DFT results

Sr$_3$InNb$_8$O$_{16}$ in P2$_1$/m, #11
functional: r²SCAN
average volume per atom: 14.0 Å³ per atom

MgZrS$_3$ in C2/m, #12, neutral V$_{S}$ defect, μ_S at the S-rich limit
functional: r2SCAN+rVV10
defect formation energy: 3.55 eV

LaIr2Ga3 in Cmcm, (110) surface
functional: r²SCAN
γ$_{surf}$: 1.37 J/m2

Hf3SiO8 in C2
functional: r²SCAN
density: 9.05 g/cm^3
atomisation energy per atom: 7.44 eV atom⁻¹

PdGe$_7$V$_{16}$O$_{48}$ in P$\bar{1}$, #2
functional: r2SCAN+U
total magnetic moment per atom: 0.00 Bohr magnetons per atom

Ba4Cu3O6(SO4) in I-43m
functional: r2SCAN+U
maximum magnetic moment on an individual atom: 0.52 μB
spontaneous magnetization: 0.00 T
E(lowest non-FM order) − E(FM): -136 meV per magnetic atom

Fe6BAs2 in P-62m
functional: r²SCAN
remark: the magnetic order is undecided
maximum magnetic moment on an individual atom: 2.64 μB
spontaneous magnetization: 1.58 T
magnitude of the spin polarisation of the Fermi-level density of states: 29 %
E(lowest non-FM order) − E(FM): 4 meV per magnetic atom

Ba3Ge2Si2Te in I-42m
functional: r2SCAN+rVV10, harmonic
r2SCAN wavenumber of the lowest Γ-point optical phonon (negative when imaginary): 22 cm^-1
maximum Γ-point phonon frequency ω$_{max}$ (r²SCAN, no non-analytic term correction): 480 cm^-1
DFT (r2SCAN) frequency of the lowest-lying period-doubling lattice mode (imaginary taken as negative): 24 cm^-1
largest-magnitude imaginary frequency in the r2SCAN phonon spectrum (shown as negative, 0 if none): 0 cm^-1
upper limit of the r2SCAN phonon spectrum: 480 cm^-1
mean vibrational frequency from the r²SCAN functional: 133 cm^-1

Bi$_{16}$NiTi$_{15}$O$_{56}$ in C2, #5
functional: r²SCAN
density: 7.32 g/cm^3
formation energy ΔE$_{cp}$ relative to the most competing phases: 25 meV per atom
atomisation energy per atom: 5.40 eV atom⁻¹

Zr$_{15}$O$_8$ in P31m, #157
functional: r2SCAN, with faces that a learned potential relaxed and DFT didn't
E$_f$ (5 nm NP, from slabs relaxed by MLIP, not DFT): -1.817 eV atom⁻¹

TiSnO$_4$(11$\bar{1}$) slab in P2/c, #13
functional: r²SCAN
remark: on (11−1), with the saddle 0.08 eV below the gas
ΔE‡_diss from H$_2$(g) (r²SCAN): 0 eV

Nb$_5$Bi$_4$ in I4/m, #87
functional: r²SCAN
bulk modulus K: 83 GPa

La$_2$YThN$_4$ in Imma, #74
functional: r²SCAN
average volume per atom: 17.2 Å³ per atom

Ta$_2$OsB$_2$ in Pmmn, #59
functional: GGA-PBEsol
density: 16.23 g/cm^3
formation energy ΔE$_{cp}$ relative to the most competing phases: 114 meV per atom
density of states at the Fermi energy: 0.34 per eV per atom

Li3BiMg2O6 in C2/m, neutral O vacancy, O-rich
functional: r2SCAN+rVV10
defect formation energy: 2.92 eV

SrZnPbAs$_2$ in R$\bar{3}$m, #166
functional: rev-vdW-DF2
density: 6.42 g/cm^3
formation energy ΔE$_{cp}$ relative to the most competing phases: 1 meV per atom

Ba$_3$HfTi$_2$N$_6$ in C2/m, #12
functional: r²SCAN
modulus of elasticity in shear: 47 GPa
Young's modulus: 124 GPa

LaCuPd$_2$S$_4$ in P4$_2$/mmc, #131
functional: r²SCAN
formation energy per atom: -1.05 eV atom⁻¹

Sc$_4$Zr$_2$C$_5$ in C2/m, #12
functional: r²SCAN
average volume per atom: 14.6 Å³ per atom

Mg$_4$TeSe$_3$ in R$\bar{3}$m, #166
functional: HSE
calculated direct band gap: 2.10 eV

Co$_2$TaSbO$_6$ in R3, #146
functional: r2SCAN+U+rVV10
density: 7.39 g/cm^3
formation energy ΔE$_{cp}$ relative to the most competing phases: 146 meV per atom

Na$_6$BiTaO$_8$(010) slab in P2, #3
functional: r²SCAN
remark: may be polar
γ$_{surf}$: 0.72 J/m2

barium aluminum niobate in P6$_3$/mmc, #194
functional: r²SCAN
modulus of elasticity in shear: 97 GPa
Young's modulus: 240 GPa

LiRhGeO$_4$(001) slab in P4$_1$22, #91
functional: r²SCAN
E$_{ad}$ (intact CH$_4$, r2SCAN): -0.39 eV